DFT results

At the PBEsol level, Nb3 O10 Ta1 (space group Cm) (remark: doubtful: the cell and its end members may not have kept one structure) shows an energy of mixing ΔE_mix (reference states: Ta2O5 and Nb2O5, both in space group Cmmm) of -0.225 meV per atom.